Simulation summary

r2SCAN run on Ir₂NbSrZr [#119] finished: free-carrier plasma energy without interband screening = 3.04 eV, lowest plasmon energy ħω_pl = 13.24 eV, fraction of incident sunlight absorbed by an opaque specimen = 51 %, T_vis of a 10 nm film = 34 %, spectral width of the hyperbolic regime = 0.00 eV, mean imaginary dielectric constant ε₂ due to interband transitions at wavelengths of 800 to 2500 nm = 28
r2SCAN run on PrCo2B2C [I4/mmm] finished: free-carrier plasma energy without interband screening = 3.22 eV, smallest eigenvalue of the unscreened plasma frequency tensor = 2.19 eV, lowest plasmon energy ħω_pl = 17.62 eV, plasmonic quality factor −ε1/ε2 at 633 nm = 0.06, fraction of incident sunlight absorbed by an opaque specimen = 44 %, T_vis of a 10 nm film = 20 %
r2SCAN run on L10 CoNi finished: free-carrier plasma energy without interband screening = 7.38 eV, smallest eigenvalue of the unscreened plasma frequency tensor = 7.14 eV, lowest plasmon energy ħω_pl = 11.81 eV, plasmonic quality factor −ε1/ε2 at 633 nm = 0.39, fraction of incident sunlight absorbed by an opaque specimen = 29 %, T_vis of a 10 nm film = 17 %
r2SCAN run on Lu₅Tl₃ [#193] finished: free-carrier plasma energy without interband screening = 1.95 eV, lowest plasmon energy ħω_pl = 13.15 eV, fraction of incident sunlight absorbed by an opaque specimen = 46 %, T_vis of a 10 nm film = 26 %, spectral width of the hyperbolic regime = 0.00 eV, mean imaginary dielectric constant ε₂ due to interband transitions at wavelengths of 800 to 2500 nm = 31
r2SCAN+rVV10 run on As₂BaZn [#63] finished: free-carrier plasma energy without interband screening = 4.85 eV, smallest eigenvalue of the unscreened plasma frequency tensor = 0.83 eV, lowest plasmon energy ħω_pl = 12.03 eV, fraction of incident sunlight absorbed by an opaque specimen = 51 %, T_vis of a 10 nm film = 44 %, spectral width of the hyperbolic regime = 1.33 eV
r2SCAN run on YNi2RuGa4 [R-3m] finished: free-carrier plasma energy without interband screening = 4.04 eV, smallest eigenvalue of the unscreened plasma frequency tensor = 2.43 eV, lowest plasmon energy ħω_pl = 16.15 eV, plasmonic quality factor −ε1/ε2 at 633 nm = 0.09, fraction of incident sunlight absorbed by an opaque specimen = 46 %, T_vis of a 10 nm film = 29 %
r2SCAN run on YRhZn [P-62m] finished: free-carrier plasma energy without interband screening = 3.79 eV, smallest eigenvalue of the unscreened plasma frequency tensor = 3.63 eV, lowest plasmon energy ħω_pl = 13.37 eV, plasmonic quality factor −ε1/ε2 at 633 nm = 0.04, fraction of incident sunlight absorbed by an opaque specimen = 38 %, T_vis of a 10 nm film = 21 %
r2SCAN run on CFLa₂ [#166] finished: free-carrier plasma energy without interband screening = 4.29 eV, smallest eigenvalue of the unscreened plasma frequency tensor = 3.81 eV, lowest plasmon energy ħω_pl = 10.09 eV, fraction of incident sunlight absorbed by an opaque specimen = 59 %, T_vis of a 10 nm film = 62 %, spectral width of the hyperbolic regime = 0.00 eV
r2SCAN run on Ba3Rh7Zn2 [R-3m] finished: free-carrier plasma energy without interband screening = 2.92 eV, smallest eigenvalue of the unscreened plasma frequency tensor = 1.61 eV, lowest plasmon energy ħω_pl = 11.16 eV, plasmonic quality factor −ε1/ε2 at 633 nm = 0.24, fraction of incident sunlight absorbed by an opaque specimen = 39 %, T_vis of a 10 nm film = 24 %
r2SCAN run on La2Ni2Sb [P4/mbm] finished: free-carrier plasma energy without interband screening = 3.06 eV, smallest eigenvalue of the unscreened plasma frequency tensor = 2.53 eV, lowest plasmon energy ħω_pl = 12.74 eV, fraction of incident sunlight absorbed by an opaque specimen = 43 %, T_vis of a 10 nm film = 25 %, spectral width of the hyperbolic regime = 0.00 eV
r2SCAN+rVV10 run on thorium diantimonide (ThSb₂) [#129] finished: free-carrier plasma energy without interband screening = 4.53 eV, smallest eigenvalue of the unscreened plasma frequency tensor = 2.77 eV, lowest plasmon energy ħω_pl = 15.25 eV, fraction of incident sunlight absorbed by an opaque specimen = 48 %, T_vis of a 10 nm film = 28 %, spectral width of the hyperbolic regime = 0.00 eV
r2SCAN run on GaNi₄Ti₃ [#123] finished: free-carrier plasma energy without interband screening = 4.06 eV, smallest eigenvalue of the unscreened plasma frequency tensor = 3.77 eV, lowest plasmon energy ħω_pl = 15.11 eV, fraction of incident sunlight absorbed by an opaque specimen = 46 %, T_vis of a 10 nm film = 24 %, spectral width of the hyperbolic regime = 0.00 eV
r2SCAN run on AmN [Fm-3m] finished: free-carrier plasma energy without interband screening = 3.63 eV, fraction of incident sunlight absorbed by an opaque specimen = 63 %, T_vis of a 10 nm film = 65 %, mean imaginary dielectric constant ε₂ due to interband transitions at wavelengths of 800 to 2500 nm = 8.7
r2SCAN run on AgScTa [#129] finished: free-carrier plasma energy without interband screening = 3.59 eV, lowest plasmon energy ħω_pl = 11.78 eV, fraction of incident sunlight absorbed by an opaque specimen = 46 %, T_vis of a 10 nm film = 22 %, spectral width of the hyperbolic regime = 0.00 eV, mean imaginary dielectric constant ε₂ due to interband transitions at wavelengths of 800 to 2500 nm = 25
r2SCAN run on Y5AlSi5 [Cmcm] finished: free-carrier plasma energy without interband screening = 2.58 eV, smallest eigenvalue of the unscreened plasma frequency tensor = 2.20 eV, lowest plasmon energy ħω_pl = 15.19 eV, fraction of incident sunlight absorbed by an opaque specimen = 51 %, T_vis of a 10 nm film = 25 %, spectral width of the hyperbolic regime = 0.00 eV
r2SCAN run on Ag₂B₃Ir₄ [#38] finished: free-carrier plasma energy without interband screening = 5.35 eV, smallest eigenvalue of the unscreened plasma frequency tensor = 2.90 eV, lowest plasmon energy ħω_pl = 23.87 eV, fraction of incident sunlight absorbed by an opaque specimen = 44 %, T_vis of a 10 nm film = 31 %, spectral width of the hyperbolic regime = 0.00 eV
r2SCAN run on YNi2Sn2 [C2/m] finished: free-carrier plasma energy without interband screening = 4.88 eV, smallest eigenvalue of the unscreened plasma frequency tensor = 4.73 eV, lowest plasmon energy ħω_pl = 13.90 eV, fraction of incident sunlight absorbed by an opaque specimen = 45 %, T_vis of a 10 nm film = 33 %, spectral width of the hyperbolic regime = 0.00 eV
r2SCAN run on Nb₂TaW₅ [#139] finished: free-carrier plasma energy without interband screening = 7.27 eV, smallest eigenvalue of the unscreened plasma frequency tensor = 6.99 eV, lowest plasmon energy ħω_pl = 15.02 eV, plasmonic quality factor −ε1/ε2 at 633 nm = 0.27, fraction of incident sunlight absorbed by an opaque specimen = 35 %, T_vis of a 10 nm film = 22 %
r2SCAN run on Ba₂Pd₂Sn [#71] finished: free-carrier plasma energy without interband screening = 3.57 eV, smallest eigenvalue of the unscreened plasma frequency tensor = 1.54 eV, lowest plasmon energy ħω_pl = 9.12 eV, fraction of incident sunlight absorbed by an opaque specimen = 48 %, T_vis of a 10 nm film = 35 %, spectral width of the hyperbolic regime = 0.00 eV
r2SCAN run on AuGa₂Mg₈ [#12] finished: free-carrier plasma energy without interband screening = 5.27 eV, smallest eigenvalue of the unscreened plasma frequency tensor = 5.08 eV, lowest plasmon energy ħω_pl = 11.84 eV, plasmonic quality factor −ε1/ε2 at 633 nm = 0.62, fraction of incident sunlight absorbed by an opaque specimen = 26 %, T_vis of a 10 nm film = 13 %
r2SCAN run on In₃PdRh₂ [#123] finished: free-carrier plasma energy without interband screening = 5.16 eV, smallest eigenvalue of the unscreened plasma frequency tensor = 4.68 eV, lowest plasmon energy ħω_pl = 11.80 eV, plasmonic quality factor −ε1/ε2 at 633 nm = 0.20, fraction of incident sunlight absorbed by an opaque specimen = 41 %, T_vis of a 10 nm film = 40 %
r2SCAN run on HfNiPdPt [Pmmm] finished: free-carrier plasma energy without interband screening = 2.54 eV, smallest eigenvalue of the unscreened plasma frequency tensor = 2.45 eV, onset of interband transitions = 0.74 eV, fraction of incident sunlight absorbed by an opaque specimen = 43 %, T_vis of a 10 nm film = 10 %, spectral width of the hyperbolic regime = 0.00 eV
r2SCAN run on AgFeZn₂ [#166] finished: free-carrier plasma energy without interband screening = 4.69 eV, smallest eigenvalue of the unscreened plasma frequency tensor = 2.98 eV, lowest plasmon energy ħω_pl = 11.00 eV, plasmonic quality factor −ε1/ε2 at 633 nm = 0.57, fraction of incident sunlight absorbed by an opaque specimen = 30 %, T_vis of a 10 nm film = 26 %
r2SCAN run on Ga₂TaZn [#123] finished: free-carrier plasma energy without interband screening = 6.90 eV, lowest plasmon energy ħω_pl = 15.92 eV, plasmonic quality factor −ε1/ε2 at 633 nm = 0.34, fraction of incident sunlight absorbed by an opaque specimen = 36 %, T_vis of a 10 nm film = 33 %, spectral width of the hyperbolic regime = 0.00 eV
r2SCAN run on Heusler LuNi2Sn [Fm-3m] finished: free-carrier plasma energy without interband screening = 4.06 eV, lowest plasmon energy ħω_pl = 14.86 eV, plasmonic quality factor −ε1/ε2 at 633 nm = 0.34, fraction of incident sunlight absorbed by an opaque specimen = 46 %, T_vis of a 10 nm film = 35 %, mean imaginary dielectric constant ε₂ due to interband transitions at wavelengths of 800 to 2500 nm = 28
r2SCAN run on Fe₄IrZr₅ [#123] finished: free-carrier plasma energy without interband screening = 4.09 eV, smallest eigenvalue of the unscreened plasma frequency tensor = 2.27 eV, lowest plasmon energy ħω_pl = 15.58 eV, fraction of incident sunlight absorbed by an opaque specimen = 43 %, T_vis of a 10 nm film = 24 %, spectral width of the hyperbolic regime = 0.00 eV
r2SCAN run on Fe6Zn2B [Fm-3m] finished: free-carrier plasma energy without interband screening = 4.30 eV, lowest plasmon energy ħω_pl = 16.96 eV, plasmonic quality factor −ε1/ε2 at 633 nm = 0.34, fraction of incident sunlight absorbed by an opaque specimen = 39 %, T_vis of a 10 nm film = 26 %, mean imaginary dielectric constant ε₂ due to interband transitions at wavelengths of 800 to 2500 nm = 39
r2SCAN run on Al₂GaNi₆ [#164] finished: free-carrier plasma energy without interband screening = 4.60 eV, smallest eigenvalue of the unscreened plasma frequency tensor = 4.46 eV, lowest plasmon energy ħω_pl = 16.26 eV, plasmonic quality factor −ε1/ε2 at 633 nm = 0.48, fraction of incident sunlight absorbed by an opaque specimen = 38 %, T_vis of a 10 nm film = 33 %
r2SCAN run on Zr2Rh4In3 [C2/m] finished: free-carrier plasma energy without interband screening = 3.75 eV, smallest eigenvalue of the unscreened plasma frequency tensor = 2.68 eV, lowest plasmon energy ħω_pl = 13.67 eV, fraction of incident sunlight absorbed by an opaque specimen = 46 %, T_vis of a 10 nm film = 20 %, spectral width of the hyperbolic regime = 0.07 eV
r2SCAN run on Ga₃LaMg₉ [#12] finished: free-carrier plasma energy without interband screening = 4.45 eV, smallest eigenvalue of the unscreened plasma frequency tensor = 3.54 eV, lowest plasmon energy ħω_pl = 11.92 eV, plasmonic quality factor −ε1/ε2 at 633 nm = 0.87, fraction of incident sunlight absorbed by an opaque specimen = 24 %, T_vis of a 10 nm film = 18 %
r2SCAN run on IrMg₂RuSn₄ [#38] finished: free-carrier plasma energy without interband screening = 3.71 eV, smallest eigenvalue of the unscreened plasma frequency tensor = 2.77 eV, lowest plasmon energy ħω_pl = 15.87 eV, fraction of incident sunlight absorbed by an opaque specimen = 48 %, T_vis of a 10 nm film = 24 %, spectral width of the hyperbolic regime = 0.00 eV
r2SCAN run on MnCoSb [P4/nmm] finished: free-carrier plasma energy without interband screening = 4.71 eV, smallest eigenvalue of the unscreened plasma frequency tensor = 4.27 eV, lowest plasmon energy ħω_pl = 15.29 eV, fraction of incident sunlight absorbed by an opaque specimen = 47 %, T_vis of a 10 nm film = 33 %, spectral width of the hyperbolic regime = 0.00 eV